Calculated properties

PBEsol+DMFT gives BaRuPF (P4/nmm) (+1% uniaxial strain along [100]) a maximum long-time d-shell magnetic moment in the paramagnetic phase of 0.073 μB, a largest equal-time local magnetic moment of any d shell of 1.423 μB and a quasiparticle mass renormalization of 1.099.

PBEsol+DMFT gives Au4MnTe4 (I-42m) a maximum long-time d-shell magnetic moment in the paramagnetic phase of 4.053 μB and a largest equal-time local magnetic moment of any d shell of 4.128 μB.

PBEsol+DMFT predicts that the magnesium iron hydride Mg2FeH6 (Fm-3m) has a maximum long-time d-shell magnetic moment in the paramagnetic phase of 0.000 μB and a largest equal-time local magnetic moment of any d shell of 1.319 μB.

PBEsol+DMFT gives the Fe-Co-Ni compound FeCo4Ni2 (R3m) a maximum long-time d-shell magnetic moment in the paramagnetic phase of 1.274 μB, a largest equal-time local magnetic moment of any d shell of 2.177 μB and a quasiparticle mass renormalization of 2.204.